First-principles data

Task: estimate the r2SCAN meta-GGA result for intermetallic VMo2Cr (R-3m, no. 166).
Answer: energy of formation 0.01 eV per atom

Task: estimate the r2SCAN meta-GGA result for praseodymium zinc tungsten nitride (PrZn3WN5) (Pna21, no. 33).
Answer: energy of formation -0.58 eV per atom

Task: estimate the r2SCAN meta-GGA result for hafnium zirconium carbide (Hf6Zr2C) (P-3m1, no. 164).
Answer: energy of formation -0.24 eV per atom

Task: estimate the r2SCAN meta-GGA result for scandium silver germanide (Sc2Ag3Ge3) (Amm2, no. 38).
Answer: energy of formation -0.41 eV per atom

Q: What does r²SCAN+rVV10 give for PdAs2S4 (P-3m1)?
A: The energy of formation is -0.06 eV per atom.

Task: estimate the r2SCAN meta-GGA result for BaSrCrRuO6 (P3m1, no. 156).
Answer: energy of formation -2.42 eV per atom

Task: estimate the r2SCAN meta-GGA result for SrVO3F (P-62m, no. 189).
Answer: energy of formation -3.13 eV per atom

Q: What does r2SCAN meta-GGA give for ordered Ba0.5Ca0.5S (R-3m, no. 166)?
A: The energy of formation is -2.39 eV per atom.

Q: What does r²SCAN+rVV10 give for AlGe5Bi2 (C2/m, no. 12)?
A: The energy of formation is 0.06 eV per atom.

Q: What does r²SCAN+U give for francium iron chloride (FrFe2Cl7) (C2/m, no. 12)?
A: The energy of formation is -1.31 eV per atom.

Q: What does r2SCAN meta-GGA give for manganese titanium nitride (Mn3TiN3) (Pmmm, no. 47)?
A: The energy of formation is -0.90 eV per atom.

Q: What does r2SCAN meta-GGA give for lanthanum gold indium oxide (LaAu2InO4) (P-3, no. 147)?
A: The energy of formation is -1.74 eV per atom.

Task: estimate the r2SCAN meta-GGA result for Ba2SbI (R-3m, no. 166).
Answer: energy of formation -1.68 eV per atom

Task: estimate the r2SCAN meta-GGA result for lanthanum indium oxide (La3InO6) (Ia-3, no. 206).
Answer: energy of formation -3.15 eV per atom

Q: What does r²SCAN+rVV10 give for YSe2F (P4/nbm, no. 125)?
A: The energy of formation is -2.33 eV per atom.

Q: What does r²SCAN+rVV10 give for strontium calcium gold arsenide (SrCaAu2As2) (P-6m2, no. 187)?
A: The energy of formation is -1.02 eV per atom.

Task: estimate the r²SCAN+rVV10 result for potassium niobium selenide (KNbSe2) (P21/m, no. 11).
Answer: energy of formation -1.16 eV per atom

Task: estimate the r²SCAN+U result for zinc manganese oxide (ZnMnO2) (R-3m, no. 166).
Answer: energy of formation -1.78 eV per atom

Q: What does r2SCAN meta-GGA give for scandium indium oxide (ScIn5O4) (P-3m1, no. 164)?
A: The energy of formation is -1.69 eV per atom.

Q: What does r2SCAN meta-GGA give for KGaSiO4 (P31c, no. 159)?
A: The energy of formation is -2.56 eV per atom.

Task: estimate the r2SCAN meta-GGA result for La2MnIrN4 (P21/m).
Answer: energy of formation -0.85 eV per atom

Task: estimate the r2SCAN meta-GGA result for nickel zirconium tungsten nitride (NiZrWN4) (P4122, no. 91) (nonmagnetic calculation).
Answer: energy of formation -0.61 eV per atom

Q: What does r²SCAN+rVV10 give for Na6Cd2O2(O2)3 (R3m, no. 160)?
A: The energy of formation is -1.20 eV per atom.

Q: What does r²SCAN+U give for sodium molybdenum oxide (NaMo2O4) (C2/c, no. 15)?
A: The energy of formation is -1.97 eV per atom.